crystal	space group	system	method	remark	result
ZrSe2(100)	#29	10.0 Å thick film	r2SCAN	-	surface energy 0.81 J/m2
CoCuSn2(11-20)	#187	10.0 Å thick film	HSE06	doubtful	work function 4.49 eV
LaPd4Sn2	#140	-	r2SCAN+D3(BJ)-ATM	-	volume 19.8 Å³/atom
ordered In0.5Ga0.25Al0.25P	#7	-	r2SCAN	-	lattice constant a 6.979 Å; lattice constant b 8.037 Å; lattice constant c 6.956 Å
Cs3FeBr5	#140	Se substituting for Br (next to 1 Fe), substituted fraction x = 1/20	r2SCAN	-	net spin moment of the cell 17 μB; largest spin moment on one atom 3.705 μB
In3PAs2	#6	-	r2SCAN+D4	-	energy of formation -0.37 eV/atom
ordered In0.25Al0.75Sb(010)	#8	6.6 Å thick film	LDA	doubtful: it includes the strain energy of another functional's geometry	surface energy 0.70 J/m2
ordered Mg0.5Cd1.5SnO4	#6	-	HSE06	-	volume 12.2 Å³/atom
Mg3BN3	#123	Si substituting for N (6-fold site), substituted fraction x = 1/24	r2SCAN	doubtful: the moment doesn't fit the electron count, so bands are partly filled on this k-mesh	net spin moment of the cell 1.222 μB; largest spin moment on one atom 0.333 μB
Co2PdNiTe6	#146	neutral Pd antisite on the Co site (next to 1 Pd and 6 Te), pure-element reservoirs, 30-atom supercell	HSE06	doubtful: it includes the strain energy of another functional's geometry	defect formation energy -0.80 eV
LaAgSb2	#129	neutral Sb vacancy (8-fold site), supercell of 32 atoms	rev-vdW-DF2	doubtful	density of states within about 0.4 eV of the Fermi level 0.293 states/eV per atom
Y4Ir4Ga	#12	neutral Ga antisite on the Ir site (10-fold site), pure-element reservoirs, 27-atom supercell	optB88-vdW	doubtful: it includes the strain energy of another functional's geometry	defect formation energy 0.90 eV
ZrIn2	#141	-	LDA	-	density of states within about 0.4 eV of the Fermi level 0.415 states/eV per atom
BaRh6Ge4	#187	neutral Ge vacancy (9-fold site), pure-element reservoirs, 33-atom supercell	SevenNet-l3i5 (machine-learned potential)	-	defect formation energy 3.39 eV
Pt5PdCu4(110)	#123	5.8 Å thick film	PET-OMat-S (machine-learned potential)	-	surface energy 1.80 J/m2
SrPO3F	P21/c	S substituting for F, 1 in 4	r2SCAN+D4	-	theoretical widest gap near the Fermi level 4.523 eV; theoretical gap between filled and empty levels 1.093 eV